A (321)-oriented surface of W3Al in Pm-3n was studied in DFT-r2SCAN, where its surface energy σ equals 3.33 J m-2.